DFT results

Crystal	Symmetry	Functional	Lowest optical phonon at the zone centre (negative if imaginary) [cm⁻¹]
Mg₃Ag₂Se₄	No. 215	PET-OMat-S (machine-learned potential)	36.14
wurtzite BP	P63mc	DFT (r2SCAN)	224.0